Computed values

Be3Zn4S5Se2 in R3m (+6.75% shear strain between [1-100] and [0001]) was studied in DFT (r2SCAN), where its me* equals 0.27 m_e. Within SevenNet-0 (machine-learned potential), orthorhombic KAgF2 in Pmma is found to have a formation enthalpy of -1.81 eV/atom.